| formula | functional | remark | result |
|---|---|---|---|
| amorphous Bi2O3-SiO2-Nb2O5 (27.6 mol% SiO2 and 12.9 mol% Nb2O5, balance Bi2O3) | r²SCAN+rVV10 | a learned potential made the glass | mean Born charge of Bi 3.98 e; mean Born charge of Nb 5.75 e; mean Born charge of O -2.42 e; mean Born charge of Si 3.59 e |
| amorphous In56Sn37Ge7 oxide | r²SCAN+rVV10 | a learned potential made the glass | mean Born charge of Ge 3.68 e; mean Born charge of In 3.33 e; mean Born charge of O -2.10 e; mean Born charge of Sn 4.03 e |
| amorphous Hf0.9Al0.1O0.88N0.72 | r²SCAN+rVV10 | a learned potential made the glass | mean Born charge of Al 2.88 e; mean Born charge of Hf 4.86 e; mean Born charge of N -3.24 e; mean Born charge of O -2.67 e |
| amorphous In68Ga32 oxide | r²SCAN+rVV10 | a learned potential made the glass | mean Born charge of Ga 2.94 e; mean Born charge of In 3.24 e; mean Born charge of O -2.10 e |
| amorphous Sb27As17Te50Se6 | r²SCAN+rVV10 | a learned potential made the glass | mean Born charge of As 0.47 e; mean Born charge of Sb 3.49 e; mean Born charge of Se -2.60 e; mean Born charge of Te -1.71 e |
| amorphous Ta2O5-Nb2O5-HfO2 (18.2 mol% HfO2 and 10.9 mol% Nb2O5, balance Ta2O5) | r²SCAN+rVV10 | a learned potential made the glass | mean Born charge of Hf 5.55 e; mean Born charge of Nb 5.69 e; mean Born charge of O -2.47 e; mean Born charge of Ta 6.18 e |
| amorphous Si79B21 oxide | r²SCAN+rVV10 | a learned potential made the glass; the cells have voids | mean Born charge of B 2.20 e; mean Born charge of O -1.58 e; mean Born charge of Si 3.21 e |
| amorphous Y2O3-HfO2 (37 mol% Y2O3, balance HfO2) | r²SCAN+rVV10 | a learned potential made the glass | mean Born charge of Hf 4.81 e; mean Born charge of O -2.46 e; mean Born charge of Y 3.79 e |
| amorphous Hf0.75Si0.13Ge0.12O2 | r²SCAN+rVV10 | a learned potential made the glass | mean Born charge of Ge 3.65 e; mean Born charge of Hf 4.89 e; mean Born charge of O -2.29 e; mean Born charge of Si 3.58 e |
| amorphous Sn0.8Ge0.2O2 | r²SCAN+rVV10 | a learned potential made the glass | mean Born charge of Ge 3.64 e; mean Born charge of O -2.03 e; mean Born charge of Sn 4.18 e |
| amorphous Zn0.59In0.41O1.205 | r²SCAN+rVV10 | a learned potential made the glass | mean Born charge of In 3.18 e; mean Born charge of O -2.11 e; mean Born charge of Zn 2.11 e |
| amorphous ZnO-SnO2-Al2O3 (24.9 mol% SnO2 and 3.6 mol% Al2O3, balance ZnO) | r²SCAN+rVV10 | a learned potential made the glass | mean Born charge of Al 2.81 e; mean Born charge of O -2.05 e; mean Born charge of Sn 3.93 e; mean Born charge of Zn 2.14 e |
| amorphous Hf0.73Ba0.27O0.71N0.68 | r²SCAN+rVV10 | a learned potential made the glass | mean Born charge of Ba 2.83 e; mean Born charge of Hf 4.39 e; mean Born charge of N -3.10 e; mean Born charge of O -2.61 e |
| amorphous Se32Sb31As26Te11 | r²SCAN+rVV10 | a learned potential made the glass | mean Born charge of As 0.07 e; mean Born charge of Sb 2.82 e; mean Born charge of Se -2.23 e; mean Born charge of Te -1.83 e |
| amorphous Si0.7Al0.16Zr0.14ON0.61 | r²SCAN+rVV10 | a learned potential made the glass | mean Born charge of Al 2.84 e; mean Born charge of N -2.31 e; mean Born charge of O -1.95 e; mean Born charge of Si 3.30 e; mean Born charge of Zr 4.41 e |
| amorphous Si71P15Zr14 oxide | r²SCAN+rVV10 | a learned potential made the glass | mean Born charge of O -1.72 e; mean Born charge of P 3.61 e; mean Born charge of Si 3.36 e; mean Born charge of Zr 4.48 e |
| amorphous Hf50Al39Si11 oxynitride with 13% N | r²SCAN+rVV10 | a learned potential made the glass | mean Born charge of Al 2.91 e; mean Born charge of Hf 4.69 e; mean Born charge of N -2.66 e; mean Born charge of O -2.23 e; mean Born charge of Si 3.50 e |
| amorphous Se64Ge21Sn15 | r²SCAN+rVV10 | a learned potential made the glass | mean Born charge of Ge 2.50 e; mean Born charge of Se -1.52 e; mean Born charge of Sn 2.95 e |
| amorphous TiO2-La2O3-SiO2 (27.6 mol% SiO2 and 14.9 mol% La2O3, balance TiO2) | r²SCAN+rVV10 | a learned potential made the glass | mean Born charge of La 4.31 e; mean Born charge of O -2.31 e; mean Born charge of Si 3.60 e; mean Born charge of Ti 4.64 e |
| amorphous Te50Ge37Se13 | r²SCAN+rVV10 | a learned potential made the glass | mean Born charge of Ge 2.08 e; mean Born charge of Se -2.05 e; mean Born charge of Te -1.00 e |
| amorphous Ge46Se31S12As11 | r²SCAN+rVV10 | a learned potential made the glass | mean Born charge of As -0.48 e; mean Born charge of Ge 2.01 e; mean Born charge of S -2.34 e; mean Born charge of Se -1.94 e |
| amorphous Si69Ba31 oxynitride with 50% N | r²SCAN+rVV10 | a learned potential made the glass | mean Born charge of Ba 2.67 e; mean Born charge of N -2.30 e; mean Born charge of O -2.00 e; mean Born charge of Si 3.01 e |
| amorphous Ge0.3Se0.2S0.5 | r²SCAN+rVV10 | a learned potential made the glass | mean Born charge of Ge 2.46 e; mean Born charge of S -1.19 e; mean Born charge of Se -0.69 e |
| amorphous Al0.6Hf0.28Si0.12O0.78N0.61 | r²SCAN+rVV10 | a learned potential made the glass | mean Born charge of Al 2.81 e; mean Born charge of Hf 4.47 e; mean Born charge of N -2.58 e; mean Born charge of O -2.22 e; mean Born charge of Si 3.13 e |